Calculated properties

GGA-PBEsol run on PbGe3Si14C2 (space group Pm), -1% biaxial strain in the (100) plane finished: ΔE vs. the undeformed cell = 2.193 meV per atom, mean in-plane stress (negative in compression) = -1.592 GPa
r²SCAN run on MoRh3Al2 (space group P4/mmm), under uniaxial strain of -1.5% in the [001] direction finished: ΔE vs. the undeformed cell = 2.646 meV per atom, uniaxial stress σ (positive in tension) = -4.189 GPa
MACE-MPA-0 (machine-learned potential) run on Mn2FePtPd2 (space group P4mm), under uniaxial strain of -1.5% in the [110] direction (remark: not the ground state) finished: ΔE vs. the undeformed cell = 1.274 meV per atom, uniaxial stress σ (positive in tension) = -1.829 GPa
EAM (force field) run on Pt6AgAu (space group P4/mmm), -1.5% biaxial strain in the (001) plane finished: ΔE vs. the undeformed cell = 4.360 meV per atom, mean in-plane stress (negative in compression) = -3.076 GPa
HSE06 run on OsRuRh8 (space group P2/m), -2% (100) biaxial strain finished: ΔE vs. the undeformed cell = 23.96 meV per atom, mean in-plane stress (negative in compression) = -15.00 GPa
MACE-MPA-0 (machine-learned potential) run on γ-Si3N4 (space group Fd-3m), +3% (111) biaxial strain finished: ΔE vs. the undeformed cell = 38.90 meV per atom, mean in-plane stress (negative in compression) = 22.68 GPa
GGA-PBEsol run on SrMg2Ag4 (space group I4/mmm), under uniaxial strain of +1% in the [110] direction finished: ΔE vs. the undeformed cell = 0.460 meV per atom, uniaxial stress σ (positive in tension) = 0.742 GPa
PET-MAD-S 1.6 (machine-learned potential) run on Ru2TaVO8 (space group Imm2), -1.2% (010) biaxial strain finished: ΔE vs. the undeformed cell = 5.326 meV per atom, mean in-plane stress (negative in compression) = -7.020 GPa
EAM (force field) run on Au, -1.5% (111) biaxial strain finished: ΔE vs. the undeformed cell = 5.053 meV per atom, mean in-plane stress (negative in compression) = -3.278 GPa
SevenNet-l3i5 (machine-learned potential) run on AuAg4CuSn4 (space group Pm), -0.5% (100) biaxial strain finished: ΔE vs. the undeformed cell = 0.132 meV per atom, mean in-plane stress (negative in compression) = -0.187 GPa
PET-OMat-S (machine-learned potential) run on Ni5In2 (space group Cccm), +1.5% (001) biaxial strain finished: ΔE vs. the undeformed cell = 4.140 meV per atom, mean in-plane stress (negative in compression) = 3.205 GPa
PET-OMat-S (machine-learned potential) run on ScSbS (space group P4/nmm), under uniaxial strain of +4.5% in the [001] direction finished: ΔE vs. the undeformed cell = 16.43 meV per atom, uniaxial stress σ (positive in tension) = 5.280 GPa